Computed values

Compound & Space group & Case & Theory & Remark & Result \\
\hline
gallium arsenide (GaAs) & - & substitutional Au on the Ga site, charge -2, atom: Ga with 4 As at 2.41 to 2.47 Å, 4.0 Å from the defect & PBEsol ΔSCF on r2SCAN geometries & such values missed their lab check, which had only other elements; one k-point can split like atoms by about 0.3 eV & core-level Ga 2p binding-energy shift (relative to the perfect crystal) -0.54 eV \\
bare Cu(110) & - & ordered monolayer of the carboxylic acid C5H10O2 (R-COOH → RCOO* + ½ H2, R = butyl), 5.58 molecules per nm², 1 per cell & rev-vdW-DF2 & this kind of calculation missed its lab check & monolayer thickness (from the uncoated surface's top atom to the molecules', not counting H) 6.9 Å \\
a 5-atom Mg cluster on monolayer MoSe2 & - & lowest form found, unreacted with the surface & PBEsol & the same calculation in r2SCAN+rVV10 missed its lab check; a larger cell may hold a lower, longer shape & energy to detach one atom as an isolated adatom 0.70 eV \\
GaN in the layered hexagonal phase constrained to stay flat, with P replacing 2.08% of the anions & - & Ga$_{48}$PN$_{47}$ cell at its equilibrium lattice parameters & HSE06 on r2SCAN+rVV10 geometries & this method missed its lab check & theoretical band gap (counting any defect levels) 2.6 eV \\
H at an interstitial site in amorphous In-Sn-Zn oxide (In:Sn:Zn = 3:1:2 at. ratio) & - & 145-atom supercell, sample 5 & HSE06 (relaxed in HSE06) & a learned potential made the glass; not checked against measurements; the RPA puts such levels lower in energy & transition level below conduction band (+1/-1, between each charge's most stable site, counting only the hydride at -1) -1.31 eV; transition level below conduction band (+1/-1, between each charge's most stable site) -0.86 eV \\
orthorhombic titanium silicide (TiSi$_{2}$) & Cmcm, no. 63 & C49 (a < c < b), (010)/[100] shear system, other stresses relaxed & r2SCAN & - & lowest phonon frequency (over a small supercell's wavevectors without the translations, negative if imaginary, at 14% shear strain) 4.26 THz; lowest phonon frequency (over a small supercell's wavevectors without the translations, negative if imaginary, at 17.5% shear strain) 3.40 THz \\
aluminum nitride (AlN) & - & Li–C complex (Li$_\text{Al}$–C$_\text{N}$), charge -2, spin 1/2, about C3v symmetry, nucleus: Al with 1 C at 1.89 Å and 3 N at 1.89 to 1.94 Å, 1.89 Å from the atom with the most spin, mean of 3 alike & PBEsol on HSE06 geometries & - & quadrupole coupling eQVzz/h of ²⁷Al -9.85 MHz; net spin on the atom (in its Voronoi cell) 0.014 electrons \\
m-HfO$_{2}$($\bar{1}$11) fluorinated to 18.3 F per nm² & - & reaction Hf* + F* + H(Me2amd)(g) → Hf(Me2amd)* + HF(g) (Me2amd = N,N'-dimethylacetamidinate) at a top Hf atom (originally bonded to 6 F; already out on the surface, 6.3 Å from its lattice site), surface: rebuilt, cell area: 1.31 nm² & r2SCAN+rVV10 & not checked against measurements; the surface has many rebuilt forms, and lower ones may exist; the surface is metastable, as it has a lower form & reaction energy of the ligand's uptake -0.04 eV \\
monoclinic HfO$_{2}$ & P2$_{1}$/c, no. 14 & substitutional P on the O site, O site with CN = 3, charge q = +1, P off-site after optimization, akin to a close interstitial–vacancy pair, carrier scattering excluded, directional avg. & HSE06 (partly with r2SCAN force constants) + T-matrix and Boltzmann transport & the same calculation in r2SCAN missed its lab check on dopants that give free carriers; the defect's scattering is probably a little low; the host's anharmonic force constants fit less well than usual & lattice thermal conductivity at 300 K (1e17 defects/cm³) 13.1 W/(m K); lattice thermal conductivity at 300 K (1e18 defects/cm³) 13.0 W/(m K); lattice thermal conductivity at 300 K (1e19 defects/cm³) 12.6 W/(m K); lattice thermal conductivity at 300 K (1e20 defects/cm³) 10.1 W/(m K); lattice thermal conductivity at 300 K (1e21 defects/cm³) 5.18 W/(m K) \\
bare monoclinic ZrO2(-111) & - & Cl atom (bonded to Al, and to Zr of the surface) of intact adsorbed AlMe2Cl, coverage 0.75 per nm² & PBEsol ΔSCF on r2SCAN+rVV10 geometries & not checked against measurements & core-level Cl 2p3/2 binding-energy shift (relative to Cl bonded to Al in gaseous AlMe2Cl) -1.28 eV \\
gas-phase dissociative ionization e⁻ + BCpMe2 → BMe2 + Cp⁺ + 2 e⁻ & - & - & PBE0-D3(BJ)//ωB97X-D3(BJ) & not checked against measurements & thermochemical threshold energy at 0 K 11.78 eV \\
interstitial O near the interfaces of the HfO$_{2}$/SiO$_{2}$/Si(001) structure & - & 1.6 Å into the amorphous HfO2 from interface 2, the first interface of SiO2 with HfO2, bonded to 4 Hf at charge -2 & HSE06 & one site in one model; shallow levels aren't counted & stable charge across the gap of Si -2 e \\
dissociation step *Hf(HF)NF → *HfNF + *HF on the (100) facet of HfN terminated by both Hf and N & - & - & RPBE//rev-vdW-DF2 & freeing the products takes more than this barrier; a reactant or product has no intact minimum & activation barrier from the adsorbed reactant 0.26 eV \\
α-cristobalite SiO2(101) with 4.9 single silanols per nm² & - & reaction O-Co(iPr-amd)* + H2 → O-CoH* + HiPr-amd (co-reactant's ligand exchange; following O-H* + Co(iPr-amd)2 → O-Co(iPr-amd)* + HiPr-amd; the grafted Co is bonded to one O and one OH of the surface; iPr-amd = N,N'-diisopropylacetamidinato), 1.63 nm² cell & rev-vdW-DF2//r2SCAN+rVV10 & r2SCAN+rVV10 missed its lab check on barriers; the reference surface isn't in its lowest form; the reference surface relaxed to a lower form & activation barrier (from the adsorbed state) 0.50 eV; transition-state energy (relative to the separated reactants) 0.44 eV; reverse barrier (from the adsorbed products) 0.57 eV; overall barrier (largest rise from any state to a later one, desorption included) 1.70 eV \\
bare Mo(110) slab & - & C atom (in C8H21N2Si; bonded to N and 3 C; one of 2 alike) of reacted SiH2(NHtBu)2 (split into C8H21N2Si (on Mo) and H (on Mo)), θ = 0.65 nm⁻² & PBEsol ΔSCF on r2SCAN+rVV10 geometries & its lab check passed, but had no case like this; other products may be lower & core-level C 1s binding energy (from the Fermi level, calibrated to one measured line) 286.36 eV \\
the reaction AlCpCl2* → AlCl2* + (Cp)* on Al-terminated Ni2Al3(10-11) & - & - & rev-vdW-DF2 & this method missed its lab check & activation barrier from the adsorbed reactant 0.30 eV; energy of the transition state relative to the gas-phase reactant -2.16 eV \\